Computed values

We ran LAK on r2SCAN geometries on an O atom (bonded to 2 Ga and 1 Zn at 1.84 to 1.91 Å) in amorphous InGaZnO4 (defect-free, quenched sample 7) (remark: such values missed their lab check; a learned potential made the glass) and found that its ¹⁷O quadrupole coupling constant (C_Q) is 4.05 MHz.